rhombohedral GaAlNAs in R3m, #160 was studied in DFT-HSE06, where its mean atomic volume equals 16.3 A^3/atom.

monoclinic Sr₄SbAs₃H₄ in Cm, #8 was studied in DFT-HSE06, where its formation enthalpy equals -0.76 eV per atom.

monoclinic Mg₃Zn₃S₂Se₄ in Cm, #8 (ε = +2% along [010], all other strain components zero) was studied in DFT-HSE06, where its theoretical smallest direct gap equals 2.966 eV, its energy difference ΔE with respect to the unstrained lattice equals 2.647 meV atom⁻¹ and its σ_uniaxial (tensile > 0) equals 1.775 GPa.

tetragonal Cr-Mn-Ni compound CrMn₂Ni in P4/mmm, #123 (-0.75% strain applied along the [100] axis) was studied in DFT-PBEsol (remark: doubtful), where its lowest Γ-point phonon frequency excluding acoustic modes (imaginary reported as negative) equals 188.0 cm^-1.